Simulation summary

We ran DFT (r2SCAN) on a-Ga₀.₆Y₀.₄O₁.₂₉N₀.₁₄ on a 4H-SiC substrate (remark: a learned potential made the glass) and found that its density ρ of the insulating film is 4.999 g cm⁻³ and its ε_inf (insulator) is 3.702.

We ran r²SCAN+rVV10 with HSE06 band edges on the orthorhombic GeSe (100)/monoclinic TiS₃ (001) interface and found that its valence band discontinuity ΔEv (positive if higher in the film) is 0.61 eV and its conduction band discontinuity ΔEc (positive if higher in the film) is 0.86 eV.

We ran r²SCAN+rVV10 on InSe (0001) (P-6m2) with a tetragonal Bi₂O₂Te (101) overlayer and found that its W_sep is 0.28 J m-2 and its shortest interatomic distance across the interface is 3.41 angstrom.

When Pnma Cr3C2(100) on I4mm Pb2ZrTiO6(110) [perovskite (100)] is calculated with r²SCAN+rVV10, the shortest interatomic distance across the interface is 1.93 angstrom and the dipole-induced potential shift at the interface is 0.87 eV.

When hexagonal YSF (0001) with a cubic FeCo (110) overlayer is calculated with r²SCAN+rVV10 (remark: this method failed a lab check: work of separation), the W_sep is 0.69 J m-2.

When the rhombohedral LiTaO₃ (11-20)/rhombohedral LiNbO₃ (11-20) interface is calculated with r²SCAN+rVV10 with HSE06 band edges, the valence band discontinuity ΔEv (positive if higher in the film) is 0.08 eV and the conduction band discontinuity ΔEc (positive if higher in the film) is 0.28 eV.

When the In (101)–Ti-terminated Ti₅Si₃ (0001) interface is calculated with r²SCAN+rVV10, the W_sep is 2.49 J m-2, the work of adhesion (lesser of the work of separation and twice the metal surface energy) is 1.03 J m-2, the contact angle (CA) is 0 deg and the interface spacing is 1.53 angstrom.

We ran r²SCAN+rVV10 on cubic InAs (110) with a tetragonal TaAs (101) overlayer (remark: this method failed a lab check: work of separation) and found that its W_sep is 1.84 J m-2.

When the hexagonal YSi₂ (10-10)/tetragonal ZrSiO₄ (100) interface is calculated with r²SCAN+rVV10 with HSE06 band edges (remark: this method failed a lab check: a barrier's change between two metals on one substrate), the n-type Schottky barrier is 1.43 eV and the p-type Schottky barrier is 5.05 eV.

We ran r²SCAN+rVV10 with HSE06 band edges on the monoclinic As₂Te₃ (201)/monoclinic XeF₃ (010) interface and found that its valence band discontinuity ΔEv (positive if higher in the film) is 3.69 eV and its conduction band discontinuity ΔEc (positive if higher in the film) is 0.13 eV.

We ran DFT (r2SCAN) on amorphous SiO₂/largely crystalline HfO₂ with a mixed oxide layer of 75% Al and 25% P (remark: a learned potential made the glass) and found that its Vth change is 0.041 V, its added thickness is 2.421 angstrom and its per-cation energy referenced to the corresponding crystalline oxide is 0.060 eV.

We ran r²SCAN+rVV10 with HSE06 band edges on the monoclinic ScTaO₄ (010)/cubic KCl (100) interface and found that its valence band discontinuity ΔEv (positive if higher in the film) is -0.21 eV and its conduction band discontinuity ΔEc (positive if higher in the film) is -1.01 eV.